## triclinic SnTeS₄ in P1̄, -0.5% (100) biaxial strain
SevenNet-l3i5+D3(BJ) (machine-learned potential) results
strain energy Es: 0.227 meV per atom
average in-plane normal stress (+ tensile, − compressive): -0.319 GPa

## orthorhombic BaCuSn₂ in Cmcm
r2SCAN meta-GGA results
density of states within about 0.2 eV of the Fermi energy: 0.403 states/eV per atom
Voigt–Reuss–Hill shear modulus: 30.39 GPa
Young's modulus E in the Hill approximation: 76.01 GPa
Poisson's ratio from the Hill-averaged bulk and shear moduli: 0.251
longitudinal acoustic velocity (polycrystalline average): 3.706 km s⁻¹
isotropic aggregate VS: 2.138 km s⁻¹

## U2TlSe6 in Immm, +3.6% biaxial strain in the (001) plane, other dimensions held
CHGNet 0.3.0 (machine-learned potential) results
strain energy Es: 10.83 meV per atom
average in-plane normal stress (+ tensile, − compressive): 1.696 GPa

## cubic C₄H₁₂Br₄FeP in F4̄3m, +2% biaxial strain in (001), no Poisson relaxation
r2SCAN+rVV10 results
magnetic moment: 0.23 μB/atom

## tetragonal MgIr₂O₆ in P4₂/mnm
N12 results
formation energy per atom: -1.16 eV per atom

## tetragonal Ti₈AgPdZn₂ in I4/mmm
r2SCAN+D3(BJ)-ATM results
density of states within about 0.4 eV of the Fermi energy: 0.661 states/eV per atom

## monoclinic Cd₂SnGeP₂Bi₂ in C2
DFT (PBEsol) results
volume per atom: 28.9 Å³ per atom

## rhombohedral ordered Ge₀.₅Si₃.₅C in R3m, -1.5% (112̄0) biaxial strain
HSE06 hybrid DFT results
computed bandgap energy: 0.00 eV